First-principles data

Compound & Space group & Theory & Remark & ΔE$_{mix}$ vs. I$\bar{4}$ BeAl$_2$Te$_4$ and I$\bar{4}$ BeAl$_2$Se$_4$ [meV per atom] \\
\hline
BeAl2TeSe3 & P1 & WC & doubtful: it includes the strain energy of another functional's geometry & 14.81 \\